Formula; Symmetry; Case; Theory; Energy relative to the unstrained structure [meV atom⁻¹]; Half-trace of the in-plane stress tensor (compression negative) [GPa]
Sc2CaSi2O8; P-3c1, #165; under biaxial strain of -2.4% in the (0001) plane; PET-OMat-S (machine-learned potential); 6.537; -2.940